First-principles data

Compound	Symmetry	System	Method	Remark	Result	observed
Ag1 In2 Na2	R3̄m	-	r2SCAN meta-GGA	-	shear modulus 15 GPa; Young's modulus 39 GPa	-
Nb5 Si3	I4/mcm	-	r2SCAN meta-GGA	-	density 7.13 g/cm³; energy above competing phases 44 meV/atom; cohesive energy 6.46 eV/atom; states at Fermi level 0.47 per eV per atom	density 7.104 g/cm³ (α, Cr5B3 type, from lattice parameters)
Hf11 N12	P1̄	isolated As impurity	r2SCAN meta-GGA	-	heat of solution of As on N's site 2.36 eV; heat of solution of As on N's site at saturation 2.59 eV; change of volume by one atom of As on N's site 12.1 Å³	-
Br1 Sc1	R3̄m	-	r2SCAN meta-GGA	the magnetic order is undecided	largest atomic moment 0.42 μB; magnetisation 0.18 T; size of the spin polarisation at Fermi level 71 %; lead of parallel spins over the best other order 0.0 meV per magnetic atom	-
matlockite-type PbBrF	-	V(F)	the study of a defect in HSE06 (on r²SCAN+rVV10's structures)	-	defect's acceptor level by HSE06, above the valence-band top 2.97 eV; distance of the anion vacancy's deepest level from a band edge, by HSE06 0.54 eV; defect's donor level by HSE06, below the conduction-band bottom 0.54 eV	-
NiGeSb	P21/c	(100) surface	RPBE	-	adsorption energy of H by RPBE 0.09 eV; adsorption energy of OH by RPBE 0.38 eV; adsorption energy of H less that of OH by RPBE -0.28 eV	-
In1 Pd5 Y12	Immm	-	r2SCAN meta-GGA	-	formation energy -0.61 eV per atom	-
Pd4 Sb4 Sr3	Immm	-	r2SCAN meta-GGA	-	density 7.44 g/cm³; energy above competing phases 44 meV/atom; cohesive energy 3.79 eV/atom; states at Fermi level 0.45 per eV per atom	-
Cu2 Pt3 Sr1	P6/mmm	-	r²SCAN+rVV10	-	net magnetic moment 0.00 μB per atom	-
chalcopyrite BeSiAs₂	I4̄2d	-	the study of doping limits (r²SCAN, against HSE06's band edges)	-	n-type doping limit below the conduction-band bottom 0.172 eV; p-type doping limit above the valence-band top -0.37 eV	-
SrMg2As2	P-3m1	-	HSE06 hybrid DFT	-	computed least direct gap 2.38 eV; computed band gap with spin-orbit coupling 1.85 eV	-
Nb2 S1 Te2	P2₁/m	(101̄) face	r²SCAN+rVV10	-	work function 4.75 eV	-
Ag1 In1 Se4 Si1	I4̄	-	r²SCAN+rVV10	-	formation energy -0.52 eV per atom	-
NaGe2N3	Cmc21	-	r2SCAN meta-GGA	-	volume 12.2 Å³ per atom	-
KC₄ON₃H₂	P2₁/c	-	G0W0 from r²SCAN	-	computed band gap by G0W0 7.05 eV	-
Co3 Pt3 Ti2	Pmmm	V(Co)⁰, cobalt-rich environment	r2SCAN meta-GGA	-	formation energy 1.35 eV	-
Bi2 Se6 Sr3	R3̄m	-	HSE06 hybrid DFT	-	computed band gap 1.24 eV	-
Br2 Cs4 Se1	I4₁/amd	-	r²SCAN+rVV10	-	volume 47.9 Å³ per atom	-
ZnGeTeO6	P312	(0001) surface	r2SCAN meta-GGA	on (0001), O next to Zn, H to O	barrier to splitting gaseous H2O in the try's functional 0.44 eV; barrier to splitting adsorbed H2O in the try's functional 1.51 eV; transition-state energy for splitting H2O in the try's functional 0.44 eV; energy of H2O's fragments side by side in the try's functional -0.25 eV	-
Co2 Gd2 Hg1	Cmmm	-	r2SCAN meta-GGA	-	bulk modulus 73 GPa	-
Ca1 Cl1 Ga1 O2	C2/m	-	r²SCAN+rVV10	-	formation energy -2.61 eV per atom	-
InGeTe2	R-3m	-	r2SCAN meta-GGA	-	bulk modulus 49 GPa	-
Mn2 Ru1 V3	P4/mmm	(116) face	r2SCAN meta-GGA	-	surface energy 2.58 J/m²	-
Hf1 Nb1 Sb1	I4/mmm	(001) face	r2SCAN meta-GGA	-	work function 3.40 eV	-